formula; symmetry; theory; result
Ga3Ni2; #164; DFT-PBE; density of states N(E) averaged over approximately EF ± 0.2 eV 0.273 states/eV per atom
HfTiN2; P4/nmm; PET-MAD-S 1.6 (machine-learned potential); E_f -1.94 eV/atom
Ta2WRu; P4/mmm; DFT-PBE; density of states N(E) averaged over approximately EF ± 0.2 eV 0.457 states/eV per atom
C2GeSi; #187; r2SCAN+D3(BJ); reciprocal of the direction-averaged inverse hole effective mass 0.542 mₑ